{"compound": "diffusion of the interstitial C along the (114)[1-10] symmetric tilt grain boundary in C11b WSi2", "method": "PBEsol", "remark": "not checked against measurements", "E_seg relative to the same defect in bulk WSi₂ (negative = bound) [eV]": -2.72}